Within r²SCAN, CdHgZnSe3 in Pmm2 is found to have a hole mass (harmonic mean over directions) of 0.153 m_e.